First-principles data

formula; case; method; exothermicity of H2 uptake (RPA) [eV per molecule]
A15 Nb3Os; reaction: uptake_H2; the RPA on a reaction (on r2SCAN's orbitals); 0.33
rock-salt ScAs; reaction: uptake_H2; the RPA on a reaction (on r2SCAN's orbitals); 0.00